At the ωB97X-D3(BJ) level, the transition state of the gas-phase ligand exchange SiH2I2 + SiCl(CH3)3 → SiH2ClI + SiI(CH3)3 (singlet path) shows a Si-I distance (forming bond) of 2.94 Å and a Si-I Mayer bond order (forming bond) of 0.47.

At the ωB97X-D3(BJ) level, the protonolysis reaction SiH2I2(g) + HN(CH3)2(g) → SiH2IN(CH3)2(g) + HI(g) shows a Si-I distance (reacting bond in the first reactant) of 2.41 Å, a Si-I Mayer bond order (reacting bond in the first reactant) of 1.18, a Hirshfeld charge on the Si in the first reactant of 0.24 e, a H-N distance (reacting bond in the second reactant) of 1.01 Å and a H-N Mayer bond order (reacting bond in the second reactant) of 0.98.